Computed values

a LuSi/SiGe(001) Schottky junction was studied in r²SCAN with HSE06 band edges, where its φ<sub>Bn</sub> equals 0.44 eV and its φ<sub>Bp</sub> equals 0.60 eV. Within r²SCAN+rVV10, tetragonal Nb<sub>5</sub>Ge<sub>3</sub>(110) on D022 NbGa<sub>3</sub>(101) is found to have a W<sub>sep</sub> of 3.78 J m-2, a shortest interfacial contact distance of 2.54 Å and a CPD of -0.58 eV. a MoIr/Ga<sub>2</sub>AsSb(001) Schottky junction was studied in r²SCAN with HSE06 band edges (remark: this method failed its lab check), where its φ<sub>Bn</sub> equals 0.18 eV and its φ<sub>Bp</sub> equals 0.23 eV. zinc-blende BeTe(110) covered by tetragonal ZnSnAs<sub>2</sub>(110) was studied in r²SCAN+rVV10 with HSE06 band edges (remark: not checked against measurements), where its VBO (ZnSnAs<sub>2</sub> − BeTe) equals 0.41 eV and its CBO (ZnSnAs<sub>2</sub> − BeTe) equals -1.33 eV. Within r²SCAN+rVV10 with HSE06 band edges, monoclinic SrNb<sub>2</sub>O<sub>6</sub>(011) covered by hexagonal LiO(10-10) is found to have a VBO (LiO − SrNb<sub>2</sub>O<sub>6</sub>) of 1.05 eV and a CBO (LiO − SrNb<sub>2</sub>O<sub>6</sub>) of 0.90 eV. a Ti<sub>2</sub>AlC/BAs(110) Schottky junction was studied in r²SCAN, where its specific interface energy γ<sub>i</sub> equals -0.09 J m-2. Within r²SCAN+rVV10 with HSE06 band edges, a SnSe/GaSe van der Waals heterostructure (remark: this method failed a lab check: barrier for holes) is found to have a VBO (GaSe − SnSe) of -1.661 eV. Fm-3m Cu(111) on Cmce P(010) was studied in r²SCAN+rVV10 with HSE06 band edges (remark: this method failed a lab check: a barrier's change between two metals on one substrate), where its φ<sub>Bn</sub> equals 0.29 eV and its φ<sub>Bp</sub> equals 0.10 eV.